Computed values

According to DD-r2SCAN, the Ge-H pair (Ge_Si–H_i) in β-Si3N4 (charge-state-specific ground-state geometry) (remark: not checked against measurements) has a V_rel (q = +1, E_F = VBM) of 5.8 Å^3, a trace of the relaxation volume tensor for q = +1, E_F at the CBM of 8.1 Å^3, a linear strain dependence of the formation energy under in-plane biaxial tension on (001), defect charge +1, Fermi level pinned at the valence band edge of -170 meV/%, a lowest slope of formation energy vs. tensile strain among defect orientations, uniaxial stress along [100], charge +1, Fermi level at the valence band maximum of -58 meV/% and a formation energy change per unit tensile strain under [100] uniaxial stress, highest value over orientations, q = +1, E_F at the valence band maximum of -39 meV/%.

According to r2SCAN, an interstitial H atom (H_i) in anatase TiO2 (I41/amd, No. 141) (minimum-energy geometry along the jump path) (remark: a rival form or path lies close; not checked against measurements) has a V_rel (q = +1, E_F = VBM) of 2.9 Å^3 and a trace of the relaxation volume tensor for q = +1, E_F at the CBM of 2.3 Å^3.

According to r2SCAN, an interstitial W atom (W_i) in 4H-SiC (charge-state-specific ground-state geometry) (remark: not checked against measurements) has a V_rel (q = +1, E_F = VBM) of 15.7 Å^3, a trace of the relaxation volume tensor for q = +1, E_F at the CBM of 16.1 Å^3, a linear strain dependence of the formation energy under in-plane biaxial tension on (001), defect charge +1, Fermi level pinned at the valence band edge of -548 meV/% and a strain derivative of the defect formation energy under uniaxial tension along [100], charge state +1, Fermi level at the VBM of -219 meV/%.

At the HSE06 level, the As-vacancy pair (AsGa–VGa) in zinc-blende GaAs (charge-state-specific ground-state geometry) shows a V_rel (q = -2, E_F = VBM) of -10.2 Å^3, a trace of the relaxation volume tensor for q = -2, E_F at the CBM of -47.7 Å^3, a linear strain dependence of the formation energy under in-plane biaxial tension on (001), defect charge -2, Fermi level pinned at the valence band edge of 53 meV/%, a lowest slope of formation energy vs. tensile strain among defect orientations, uniaxial stress along [110], charge -2, Fermi level at the valence band maximum of 19 meV/% and a formation energy change per unit tensile strain under [110] uniaxial stress, highest value over orientations, q = -2, E_F at the valence band maximum of 33 meV/%.

According to HSE06, an interstitial Mo atom (Mo_i) in corundum (Al2O3) (charge-state-specific ground-state geometry) (remark: not checked against measurements) has a V_rel (q = 0) of 17.9 Å^3, a rate of change of formation energy with (001) in-plane biaxial tensile strain at charge 0 of -435 meV/% and a formation energy change per unit tensile strain under [100] uniaxial stress, defect charge 0 of -153 meV/%.

According to HSE06, the As-B pair (AsN–BGa) in wurtzite GaN (charge-state-specific ground-state geometry) (remark: not checked against measurements) has a V_rel (q = +2, E_F = VBM) of 8.2 Å^3, a trace of the relaxation volume tensor for q = +2, E_F at the CBM of 20.4 Å^3, a linear strain dependence of the formation energy under in-plane biaxial tension on (001), defect charge +2, Fermi level pinned at the valence band edge of -166 meV/%, a lowest slope of formation energy vs. tensile strain among defect orientations, uniaxial stress along [100], charge +2, Fermi level at the valence band maximum of -144 meV/% and a formation energy change per unit tensile strain under [100] uniaxial stress, highest value over orientations, q = +2, E_F at the valence band maximum of 15 meV/%.

According to HSE06, Al on Si's site next to B on Si's site in diamond cubic Si (Fd-3m) (in its lowest form at each charge) has a V_rel (q = 0) of -10.5 Å^3, a rate of change of formation energy with (001) in-plane biaxial tensile strain at charge 0 of 81 meV/%, a dE_f/dε for uniaxial stress ∥ [110] (ε > 0 in tension, q = 0, min. over orientations) of 0 meV/% and a maximum ∂E_form/∂ε over orientations, uniaxial tension along [110] with lateral relaxation, charge state 0 of 76 meV/%.

At the DD-r2SCAN level, the H-N pair (H_i–N_i) in monoclinic HfO2 (P21/c, No. 14) (charge-state-specific ground-state geometry) (remark: not checked against measurements) shows a V_rel (q = 0) of 2.2 Å^3, a rate of change of formation energy with (001) in-plane biaxial tensile strain at charge 0 of -85 meV/% and a formation energy change per unit tensile strain under [100] uniaxial stress, defect charge 0 of 29 meV/%.